Calculated properties

β-Ga<sub>2</sub>O<sub>3</sub> (C2/m, no. 12), nearest-neighbor Hf<sub>Ga</sub>–Be<sub>Ga</sub> pair, charge 0, at a 6-fold site of Ga and a 4-fold site of Ga, C1 symmetry
functional: r2SCAN
average Be–O bond length over 2 bonds to the defect Be: 1.650 Å
total spin magnetic moment: 0 μ_B